Relaxed structures from a DFT study of Cl substituting for Mo at the coincidence interface of tetragonal MoSi2(110) with Ti-terminated TiN(111)

They can include metastable forms and reference structures, such as a clean host or a free molecule. Learned potentials proposed many of the starting structures, and made any amorphous part.

A slab (ClMo23N27Si48Ti36, net moment 4.3 μB), relaxed in r2SCAN with the first 30 atoms held:
135
Lattice="9.0347 0 0 4.4959 7.8367 0 0 0 33.79" pbc="T T F"
N 1.582 0.814 12.535
N 4.575 0.823 12.461
N 7.62 0.825 12.458
N 3.077 3.426 12.525
N 6.094 3.425 12.522
N 9.102 3.429 12.535
N 4.577 6.044 12.522
N 7.598 6.045 12.522
N 10.599 6.021 12.461
Ti 10.594 7.78 13.434
Ti 4.599 2.537 13.63
Ti 3.063 5.188 13.63
Ti 7.581 2.528 13.669
Ti 6.103 5.179 13.734
Ti 9.111 5.2 13.676
Ti 4.539 7.78 13.669
Ti 7.618 7.778 13.676
Ti 1.567 2.552 13.761
Si 3.794 1.313 15.881
Si 8.425 1.291 15.889
Si 6.064 2.585 15.906
Si 10.635 5.1 15.881
Si 3.833 6.436 15.906
Si 8.305 6.454 15.917
Mo 3.84 3.868 16.049
Mo 8.342 3.867 16.03
Mo 6.08 7.774 16.03
Mo 10.596 7.781 15.954
Si 1.594 2.567 16.229
Si 6.069 5.159 16.208
Cl 7.61 0.819 4.717
Ti 1.604 2.574 6.509
Ti 4.566 2.578 6.51
Ti 7.602 2.578 6.506
Ti 3.083 5.14 6.51
Ti 6.083 5.168 6.508
Ti 9.104 5.166 6.508
Ti 4.592 7.772 6.506
Ti 7.585 7.788 6.508
Ti 10.587 7.776 6.507
N 3.084 1.686 7.623
N 6.098 1.69 7.588
N 9.113 1.689 7.592
N 4.588 4.301 7.626
N 7.597 4.32 7.616
N 10.606 4.299 7.623
N 6.101 6.902 7.616
N 9.076 6.901 7.611
N 12.109 6.911 7.588
Ti 1.579 0.815 8.826
Ti 4.597 0.816 8.802
Ti 7.609 0.819 8.799
Ti 3.081 3.429 8.836
Ti 6.097 3.427 8.819
Ti 9.101 3.426 8.826
Ti 4.58 6.046 8.819
Ti 7.59 6.04 8.821
Ti 10.604 6.043 8.802
N 10.6 7.783 10.042
N 1.573 2.555 10.078
N 4.583 2.563 10.069
N 7.611 2.563 10.065
N 3.077 5.162 10.069
N 6.091 5.172 10.087
N 9.097 5.159 10.067
N 4.584 7.788 10.065
N 7.576 7.785 10.066
Ti 3.087 1.687 11.316
Ti 6.101 1.703 11.268
Ti 9.103 1.684 11.321
Ti 4.595 4.305 11.335
Ti 10.608 4.3 11.316
Ti 9.076 6.901 11.272
Ti 12.122 6.907 11.269
Ti 7.588 4.3 11.351
Ti 6.08 6.905 11.351
Si 2.709 0.593 18.235
Si 7.218 0.591 18.183
Mo 4.968 1.898 18.226
Si 7.224 3.209 18.236
Si 9.471 4.516 18.235
Mo 11.727 5.826 18.226
Si 4.953 7.131 18.236
Si 9.48 7.134 18.186
Mo 9.466 1.894 18.266
Si 2.727 3.223 18.307
Si 4.937 4.503 18.296
Mo 7.229 5.831 18.264
Si 3.854 1.251 20.502
Si 8.357 1.251 20.521
Si 1.558 2.546 20.527
Si 6.082 2.543 20.499
Mo 3.832 3.863 20.521
Mo 8.35 3.857 20.506
Si 6.104 5.179 20.528
Si 10.612 5.182 20.502
Si 3.807 6.472 20.499
Si 8.335 6.471 20.52
Mo 6.075 7.785 20.507
Mo 10.594 7.78 20.502
Si 2.704 0.587 22.768
Si 7.21 0.587 22.77
Mo 4.964 1.904 22.766
Mo 9.48 1.901 22.785
Si 2.714 3.216 22.78
Si 7.226 3.218 22.768
Si 4.959 4.516 22.8
Si 9.463 4.515 22.768
Mo 7.215 5.822 22.759
Mo 11.73 5.82 22.766
Si 4.961 7.128 22.768
Si 9.471 7.129 22.788
Si 3.851 1.258 25.042
Si 6.079 2.548 25.042
Mo 3.849 3.873 25.031
Mo 8.345 3.865 25.011
Si 10.616 5.176 25.042
Si 3.809 6.467 25.042
Mo 6.08 7.777 25.011
Mo 10.575 7.769 25.029
Si 8.364 1.255 25.062
Si 1.563 2.549 25.063
Si 6.132 5.195 25.108
Si 8.296 6.449 25.106
Si 2.675 0.605 27.248
Mo 4.964 1.903 27.192
Mo 9.481 1.903 27.196
Si 7.254 3.201 27.248
Si 9.465 4.481 27.247
Mo 11.73 5.822 27.192
Si 4.961 7.162 27.248
Si 7.183 0.572 27.314
Si 2.746 3.234 27.315
Si 4.931 4.5 27.295
Si 9.494 7.143 27.294
